Compound  System  Method  Remark  s-like net spin within the atom's PAW radius [electrons]  p contribution to the atom's net spin in its projector augmented-wave (PAW) sphere [electrons]
glassy InGaZnO4  O atom (neighbours Zn at 2.05 Å (which has 4 O), In at 2.08 Å (5 O), In at 2.12 Å (5 O), In at 2.23 Å (5 O); 4.55 Å from the defect) at an O vacancy holding one H (charge 0; as H on metal; the missing O was bonded to 1 In, 2 Ga and 1 Zn; nearest metals Ga at 1.8 Å, Zn at 2.1 Å, In at 2.3 Å, Ga at 2.4 Å and In at 3.3 Å)  r2SCAN  a learned potential made the glass; it may ionize in a larger cell; this form is never the stable one in HSE06  0.010  0.049